First-principles data

| Crystal | Space group | Theory | Result | lab value |
|---|---|---|---|---|
| Co3MnNbTe4 | Cm | DFT (r2SCAN) | ρ 7.02 g/cm^3; cohesive energy (E<sub>coh</sub>) 3.87 eV per atom | - |
| YThCo<sub>10</sub> | Cmmm, no. 65 | DFT (r2SCAN) | ρ 8.94 g/cm^3; E<sub>compound</sub> − E<sub>competing</sub> phases 21 meV atom⁻¹; cohesive energy (E<sub>coh</sub>) 4.84 eV per atom; DOS at the Fermi level 0.77 per eV per atom | - |
| HgF<sub>2</sub> | P6<sub>3</sub>mc, no. 186 | r2SCAN+rVV10 | ρ 9.52 g/cm^3; E<sub>compound</sub> − E<sub>competing</sub> phases 37 meV atom⁻¹; cohesive energy (E<sub>coh</sub>) 2.46 eV per atom | HgF2 (Fm-3m): cohesive energy 2.25 eV per atom (heats of formation) |
| K<sub>7</sub>Zn<sub>4</sub>InSe<sub>8</sub> | Pm, no. 6 | DFT (r2SCAN) | ρ 3.63 g/cm^3; E<sub>compound</sub> − E<sub>competing</sub> phases 34 meV atom⁻¹; cohesive energy (E<sub>coh</sub>) 2.85 eV per atom | - |